formula  system  functional  remark  result
amorphous WO3 with 4.1 OH per nm² (a model of tungsten's native oxide), carrying the product of O-H* + Ru(dmpd)2 → O-Ru(dmpd)* + Hdmpd  reaction Ru(dmpd)* + H2 → RuH(dmpd)* + H* (with that H on an atom that held the fragment), 1.46 nm² cell, gas at 10 Pa  transition-state theory on r2SCAN+rVV10  not checked against measurements; an unconfirmed saddle; one patch of a glass that a learned potential made; the path was followed in a higher electronic state; the precursor's own reaction is doubtful; the product can fall back, so it assumes a further step that takes 1 s; with estimated vibrations  common logarithm of the net per-site reaction rate in s⁻¹ at 150 °C, competition from other reactions ignored -17.2; common logarithm of the net per-site reaction rate in s⁻¹ at 250 °C, competition from other reactions ignored -15.9; common logarithm of the net per-site reaction rate in s⁻¹ at 350 °C, competition from other reactions ignored -15.1; common logarithm of the net per-site reaction rate in s⁻¹ at 450 °C, competition from other reactions ignored -14.4
4H-SiC(0001), with one OH on each top Si atom  reaction O-H* + Ru(dmbd)(CO)3 → O-Ru(CO)3(dmbd·H)* (Ru(dmbd)(CO)3 = tricarbonyl(2,3-dimethylbutadiene)ruthenium), 0.98 nm² cell, gas at 10 Pa  transition-state theory on HSE06-D3(BJ)//r2SCAN+rVV10  r2SCAN+rVV10 missed its lab check on sticking probabilities; on the hexagonally stacked one of this polytype's two terraces; the product can fall back, so it assumes a further step that takes 1 s; with estimated vibrations  common logarithm of the net per-site reaction rate in s⁻¹ at 150 °C, competition from other reactions ignored -26.9; common logarithm of the net per-site reaction rate in s⁻¹ at 250 °C, competition from other reactions ignored -24.8; common logarithm of the net per-site reaction rate in s⁻¹ at 350 °C, competition from other reactions ignored -23.4; common logarithm of the net per-site reaction rate in s⁻¹ at 450 °C, competition from other reactions ignored -22.4
bare TiN(100)  reaction [C6H5N]H* + AlH3(NMe3) → [C6H5N]AlH2(NMe3)* + H2 (AlH3(NMe3) = trihydrido(trimethylamine)aluminium) at a full inhibitor layer of aniline (bound by aniline → C6H6N* + ½ H2; 4.5 per nm²), 1.78 nm² cell, gas at 10 Pa  transition-state theory on r2SCAN+rVV10  not checked against measurements; its electronic state is in doubt; with estimated vibrations  common logarithm of the net per-site reaction rate in s⁻¹ at 150 °C, competition from other reactions ignored -20.9; common logarithm of the net per-site reaction rate in s⁻¹ at 250 °C, competition from other reactions ignored -16.9; common logarithm of the net per-site reaction rate in s⁻¹ at 350 °C, competition from other reactions ignored -14.1
amorphous Al2O3 with 7.2 OH/nm²  reaction O-H* + ZnEt2 → O-ZnEt* + C2H6 (ZnEt2 = diethylzinc) at a full inhibitor layer of (dimethylamino)trimethylsilane (bound by SiMe3(NMe2) + H* → SiC3H9* + C2H7N; 2.7 per nm²), supercell area 1.11 nm², p_gas = 10 Pa  transition-state theory on HSE06-D3(BJ)//r2SCAN+rVV10  not checked against measurements; one patch of a glass that a learned potential made; the slab has a lower form; with estimated vibrations  common logarithm of the net per-site reaction rate in s⁻¹ at 150 °C, competition from other reactions ignored -0.4; common logarithm of the net per-site reaction rate in s⁻¹ at 250 °C, competition from other reactions ignored -0.5; common logarithm of the net per-site reaction rate in s⁻¹ at 350 °C, competition from other reactions ignored -0.5
amorphous MoO3 with 4.1 OH/nm² (model of the native oxide on Mo)  reaction Ru(tmm)(CO)3 → Ru(tmm)(CO)2* + CO (Ru(tmm)(CO)3 = tricarbonyl(trimethylenemethane)ruthenium) at a full inhibitor layer of ethanol (bound by EtOH + OH* → C2H5O* + H2O; 3.4 per nm²), supercell area 1.46 nm², p_gas = 10 Pa  transition-state theory on optB88-vdW//r2SCAN+rVV10  not checked against measurements; a structure isn't fully relaxed; from a constrained structure, not a true saddle; one patch of a glass that a learned potential made; with estimated vibrations  common logarithm of the net per-site reaction rate in s⁻¹ at 150 °C, competition from other reactions ignored -9.7; common logarithm of the net per-site reaction rate in s⁻¹ at 250 °C, competition from other reactions ignored -7.8; common logarithm of the net per-site reaction rate in s⁻¹ at 350 °C, competition from other reactions ignored -6.5
amorphous HfO2 with 6.7 OH/nm²  reaction [C3H7O]* + HfCl4 → Cl* + [C3H7O]HfCl3 at a full inhibitor layer of isopropanol (bound by iPrOH + OH* → C3H7O* + H2O; 5.0 per nm²), supercell area 1.19 nm², p_gas = 10 Pa  transition-state theory on r2SCAN+rVV10  not checked against measurements; from a constrained structure, not a true saddle; one patch of a glass that a learned potential made; other bonds change too; the top may be a constrained point on the way into the layer; with estimated vibrations  common logarithm of the net per-site reaction rate in s⁻¹ at 150 °C, competition from other reactions ignored -6.8; common logarithm of the net per-site reaction rate in s⁻¹ at 250 °C, competition from other reactions ignored -5.7; common logarithm of the net per-site reaction rate in s⁻¹ at 350 °C, competition from other reactions ignored -4.9
bare Mo(110)  reaction 2 SiC4H11O3* → Si2C4H13O6* + C4H9* at a full inhibitor layer of butyltrihydroxysilane (bound by Si(nBu)(OH)3 → SiC4H11O3* + ½ H2; 5.2 per nm²), 1.54 nm² cell  transition-state theory on optB88-vdW//r2SCAN+rVV10  r2SCAN+rVV10 missed its lab check on layers' densities and losses; from a constrained structure, not a true saddle; other bonds change too; the product can fall back, so it assumes a further step that takes 1 s; the products may lie far above their lowest places; with estimated vibrations  common logarithm of the net per-site reaction rate in s⁻¹ at 150 °C, competition from other reactions ignored -25.4; common logarithm of the net per-site reaction rate in s⁻¹ at 250 °C, competition from other reactions ignored -20.5; common logarithm of the net per-site reaction rate in s⁻¹ at 350 °C, competition from other reactions ignored -17.2; common logarithm of the net per-site reaction rate in s⁻¹ at 450 °C, competition from other reactions ignored -14.9
β-Si3N4(0001) with 6.0 OH and 6.0 NH per nm², carrying the product of O-H* + Ru(EtCp)(NC4H4) → O-Ru(EtCp)* + pyrrole  reaction Ru(EtCp)* + H2 → RuH(EtCp)* + H* (with that H on an atom that held the fragment), supercell area 1.50 nm², p_gas = 10 Pa  transition-state theory on optB88-vdW//r2SCAN+rVV10  not checked against measurements; the product can fall back, so it assumes a further step that takes 1 s; the slab has a lower form  common logarithm of the net per-site reaction rate in s⁻¹ at 150 °C, competition from other reactions ignored -12.3; common logarithm of the net per-site reaction rate in s⁻¹ at 250 °C, competition from other reactions ignored -12.1; common logarithm of the net per-site reaction rate in s⁻¹ at 350 °C, competition from other reactions ignored -11.9; common logarithm of the net per-site reaction rate in s⁻¹ at 450 °C, competition from other reactions ignored -11.8
clean (111) surface of rhodium  reaction Ru(tmm)(CO)3 → C7H5O3Ru* + H* (by C-H scission; Ru(tmm)(CO)3 = tricarbonyl(trimethylenemethane)ruthenium) at a full inhibitor layer of (dimethylamino)trimethylsilane (bound by SiMe3(NMe2) → SiC5H14N* + ½ H2; 2.0 per nm²), less one molecule per cell,, supercell area 0.99 nm², p_gas = 10 Pa  transition-state theory on r2SCAN+rVV10  not checked against measurements; assumes that the H is carried off; crowded by its periodic images; r2SCAN+rVV10's magnetism here may be an artefact; with estimated vibrations  common logarithm of the net per-site reaction rate in s⁻¹ at 150 °C, competition from other reactions ignored 4.2; common logarithm of the net per-site reaction rate in s⁻¹ at 250 °C, competition from other reactions ignored 4.2; common logarithm of the net per-site reaction rate in s⁻¹ at 350 °C, competition from other reactions ignored 4.1
clean (111) surface of platinum  reaction Ru(tmm)(CO)3 → C7H5O3Ru* + H* (by C-H scission; Ru(tmm)(CO)3 = tricarbonyl(trimethylenemethane)ruthenium) at a full inhibitor layer of butylphosphonic acid (bound by BuPO3H2 → PC4H10O3* + ½ H2; 4.8 per nm²), less one molecule per cell,, supercell area 1.67 nm², p_gas = 10 Pa  transition-state theory on rev-vdW-DF2//r2SCAN+rVV10  not checked against measurements; an unconfirmed saddle; the reference layer relaxed to a lower form; with estimated vibrations  common logarithm of the net per-site reaction rate in s⁻¹ at 150 °C, competition from other reactions ignored -15.2; common logarithm of the net per-site reaction rate in s⁻¹ at 250 °C, competition from other reactions ignored -12.7; common logarithm of the net per-site reaction rate in s⁻¹ at 350 °C, competition from other reactions ignored -10.9
clean WC(0001) (W-terminated)  reaction HfCl4 → HfCl3* + Cl* at a full inhibitor layer of (dimethylamino)trimethylsilane (bound by SiMe3(NMe2) → SiC4H12N* + CH3*; 1.1 per nm²), supercell area 0.88 nm², p_gas = 10 Pa  transition-state theory on rev-vdW-DF2//r2SCAN+rVV10  not checked against measurements; the product can fall back, so it assumes a further step that takes 1 s; with estimated vibrations  common logarithm of the net per-site reaction rate in s⁻¹ at 150 °C, competition from other reactions ignored -0.7; common logarithm of the net per-site reaction rate in s⁻¹ at 250 °C, competition from other reactions ignored -0.6; common logarithm of the net per-site reaction rate in s⁻¹ at 350 °C, competition from other reactions ignored -0.8
amorphous SiO2 with 4.1 OH/nm²  reaction O-H* + Ir(MeCp)(chd) → O-Ir(MeCp)(chd·H)* (Ir(MeCp)(chd) = (1,3-cyclohexadiene)(methylcyclopentadienyl)iridium) at a full inhibitor layer of (dimethylamino)trimethylsilane (bound by SiMe3(NMe2) + H* → SiC3H9* + C2H7N; 2.8 per nm²), supercell area 1.45 nm², p_gas = 10 Pa  transition-state theory on rev-vdW-DF2//r2SCAN+rVV10  not checked against measurements; from a constrained structure, not a true saddle; one patch of a glass that a learned potential made; the final products' energy is unknown; the slab has a lower form; with estimated vibrations  common logarithm of the net per-site reaction rate in s⁻¹ at 150 °C, competition from other reactions ignored -61.6; common logarithm of the net per-site reaction rate in s⁻¹ at 250 °C, competition from other reactions ignored -50.2; common logarithm of the net per-site reaction rate in s⁻¹ at 350 °C, competition from other reactions ignored -42.4
clean (111) surface of copper  reaction Ru(EtCp)2 → Ru(EtCp)* + EtCp* (Ru(EtCp)2 = bis(ethylcyclopentadienyl)ruthenium) at a full inhibitor layer of 1,2,4-triazole (bound by triazole → C2H2N3* + ½ H2; 5.4 per nm²), supercell area 1.48 nm², p_gas = 10 Pa  transition-state theory on r2SCAN+rVV10  not checked against measurements; a lower path may exist; from a constrained structure, not a true saddle; the final products' energy is unknown; the inhibitors move aside, over an unknown barrier; with estimated vibrations  common logarithm of the net per-site reaction rate in s⁻¹ at 150 °C, competition from other reactions ignored -58.4; common logarithm of the net per-site reaction rate in s⁻¹ at 250 °C, competition from other reactions ignored -47.3; common logarithm of the net per-site reaction rate in s⁻¹ at 350 °C, competition from other reactions ignored -39.8
clean (110) surface of tungsten  reaction HfCp(OMe)3 → Hf(C5H5)(OMe)2* + OMe* (HfCp(OMe)3 = (cyclopentadienyl)trimethoxohafnium) at a full inhibitor layer of butanethiol (bound by BuSH → C4H9S* + ½ H2; 6.1 per nm²), supercell area 1.48 nm², p_gas = 10 Pa  transition-state theory on r2SCAN+rVV10  not checked against measurements; from a constrained structure, not a true saddle; the final products' energy is unknown; the inhibitors move aside, over an unknown barrier; with estimated vibrations  common logarithm of the net per-site reaction rate in s⁻¹ at 150 °C, competition from other reactions ignored -94.0; common logarithm of the net per-site reaction rate in s⁻¹ at 250 °C, competition from other reactions ignored -77.3; common logarithm of the net per-site reaction rate in s⁻¹ at 350 °C, competition from other reactions ignored -65.8
amorphous Ta2O5 surface with an OH density of 4.7 nm⁻² and chemisorbed O-Ru(EtCp)* formed when Ru(EtCp)(NC4H4) reacts at O-H* and releases pyrrole  reaction Ru(EtCp)* + H2 → RuH(EtCp)* + H* (with that H on an atom that held the fragment), supercell area 1.27 nm², p_gas = 10 Pa  transition-state theory on HSE06-D3(BJ)//r2SCAN+rVV10  not checked against measurements; one patch of a glass that a learned potential made; the product can fall back, so it assumes a further step that takes 1 s; the slab has a lower form; with estimated vibrations  common logarithm of the net per-site reaction rate in s⁻¹ at 150 °C, competition from other reactions ignored -18.4; common logarithm of the net per-site reaction rate in s⁻¹ at 250 °C, competition from other reactions ignored -17.1; common logarithm of the net per-site reaction rate in s⁻¹ at 350 °C, competition from other reactions ignored -16.2; common logarithm of the net per-site reaction rate in s⁻¹ at 450 °C, competition from other reactions ignored -15.6
hydroxylated (0001) surface of hexagonal La2O3 with 10.0 OH groups per nm²  reaction Ru(tmm)(CO)3 → Ru(tmm)(CO)2* + CO (Ru(tmm)(CO)3 = tricarbonyl(trimethylenemethane)ruthenium) at a full inhibitor layer of butanethiol (bound by BuSH + OH* → C4H9S* + H2O; 5.8 per nm²), supercell area 1.20 nm², p_gas = 10 Pa  transition-state theory on HSE06-D3(BJ)//r2SCAN+rVV10  not checked against measurements; from a constrained structure, not a true saddle; the final products' energy is unknown; the slab has a lower form; the surface has many forms, and lower ones may exist; with estimated vibrations  common logarithm of the net per-site reaction rate in s⁻¹ at 150 °C, competition from other reactions ignored -96.7; common logarithm of the net per-site reaction rate in s⁻¹ at 250 °C, competition from other reactions ignored -78.5; common logarithm of the net per-site reaction rate in s⁻¹ at 350 °C, competition from other reactions ignored -66.1
Si0.5Ge0.5(100), with OH on each dimer's Si and H on its Ge, on alternate sides of the row  reaction Ge-H* + MoOCl4 → Ge-MoOCl3* + HCl, 1.22 nm² cell, gas at 10 Pa  transition-state theory on rev-vdW-DF2//r2SCAN+rVV10  this method missed its lab check on sticking probabilities; an electron probably moves on adsorption; one random arrangement of the alloy; with estimated vibrations  common logarithm of the net per-site reaction rate in s⁻¹ at 150 °C, competition from other reactions ignored 2.2; common logarithm of the net per-site reaction rate in s⁻¹ at 250 °C, competition from other reactions ignored 3.9; common logarithm of the net per-site reaction rate in s⁻¹ at 350 °C, competition from other reactions ignored 4.0; common logarithm of the net per-site reaction rate in s⁻¹ at 450 °C, competition from other reactions ignored 3.9
Ge(100)-2×1:H, with a single H on every dimer atom  reaction Ge-H* + Hf(NMe2)4 → Ge-NMe2* + HfH(NMe2)3 (Hf(NMe2)4 = tetrakis(dimethylamido)hafnium), supercell area 1.28 nm², p_gas = 10 Pa  transition-state theory on optB88-vdW//r2SCAN+rVV10  r2SCAN+rVV10 missed its lab check on sticking probabilities; a lower path may exist; with estimated vibrations  common logarithm of the net per-site reaction rate in s⁻¹ at 150 °C, competition from other reactions ignored -6.2; common logarithm of the net per-site reaction rate in s⁻¹ at 250 °C, competition from other reactions ignored -5.0; common logarithm of the net per-site reaction rate in s⁻¹ at 350 °C, competition from other reactions ignored -4.4; common logarithm of the net per-site reaction rate in s⁻¹ at 450 °C, competition from other reactions ignored -4.1
clean (0001) surface of ruthenium  reaction [C2H5S]* + Hf(NMe2)4 → NMe2* + [C2H5S]Hf(NMe2)3 (Hf(NMe2)4 = tetrakis(dimethylamido)hafnium) at a full inhibitor layer of diethyl disulfide (bound by Et2S2 → 2 C2H5S*; 2.5 per nm²), less one molecule per cell,, supercell area 1.57 nm², p_gas = 10 Pa  transition-state theory on rev-vdW-DF2//r2SCAN+rVV10  not checked against measurements; an unconfirmed saddle; the separated products may be too high; with estimated vibrations  common logarithm of the net per-site reaction rate in s⁻¹ at 150 °C, competition from other reactions ignored -12.8; common logarithm of the net per-site reaction rate in s⁻¹ at 250 °C, competition from other reactions ignored -9.8; common logarithm of the net per-site reaction rate in s⁻¹ at 350 °C, competition from other reactions ignored -7.7
silicon (100)-(2×1) surface in which every dimer carries one NH2 group and one hydrogen atom (NH2 always on the same side of the row)  reaction MoO2Cl2 → MoOCl2* + O*, supercell area 1.18 nm², p_gas = 10 Pa  transition-state theory on rev-vdW-DF2//r2SCAN+rVV10  this method missed its lab check on sticking probabilities; an approximate top, which may be no true saddle; its electronic state is in doubt; with estimated vibrations  common logarithm of the net per-site reaction rate in s⁻¹ at 150 °C, competition from other reactions ignored 1.3; common logarithm of the net per-site reaction rate in s⁻¹ at 250 °C, competition from other reactions ignored 0.6; common logarithm of the net per-site reaction rate in s⁻¹ at 350 °C, competition from other reactions ignored 0.1; common logarithm of the net per-site reaction rate in s⁻¹ at 450 °C, competition from other reactions ignored -1.4
wurtzite-structure (B4) CoO(0001) with 5.7 bridging OH per nm², standing in for the native oxide of cobalt  reaction O-[C6H11]* + HfCl4 → O-HfCl3* + [C6H11]Cl at a full inhibitor layer of 3-hexyne (bound by hexyne + H* → C6H11*; 2.8 per nm²), supercell area 1.40 nm², p_gas = 10 Pa  transition-state theory on rev-vdW-DF2//r2SCAN+rVV10  not checked against measurements; from a constrained structure, not a true saddle; the final products' energy is unknown; this method nearly closes the oxide's gap; with estimated vibrations  common logarithm of the net per-site reaction rate in s⁻¹ at 150 °C, competition from other reactions ignored -32.8; common logarithm of the net per-site reaction rate in s⁻¹ at 250 °C, competition from other reactions ignored -26.7; common logarithm of the net per-site reaction rate in s⁻¹ at 350 °C, competition from other reactions ignored -22.5
Cu2O(100) with 5.6 bridging OH/nm² (model of native copper oxide)  reaction O-H* + MoO2(acac)2 → O-MoO2(acac)* + Hacac (MoO2(acac)2 = bis(acetylacetonato)dioxomolybdenum), supercell area 1.43 nm², p_gas = 10 Pa  transition-state theory on HSE06-D3(BJ)//r2SCAN+rVV10  r2SCAN+rVV10 missed its lab check on sticking probabilities; a lower path may exist; a structure isn't fully relaxed; crowded by its periodic images; its electronic state is in doubt; the saddle covers only part of the step  common logarithm of the net per-site reaction rate in s⁻¹ at 150 °C, competition from other reactions ignored 4.2; common logarithm of the net per-site reaction rate in s⁻¹ at 250 °C, competition from other reactions ignored 4.1; common logarithm of the net per-site reaction rate in s⁻¹ at 350 °C, competition from other reactions ignored 3.7; common logarithm of the net per-site reaction rate in s⁻¹ at 450 °C, competition from other reactions ignored 2.9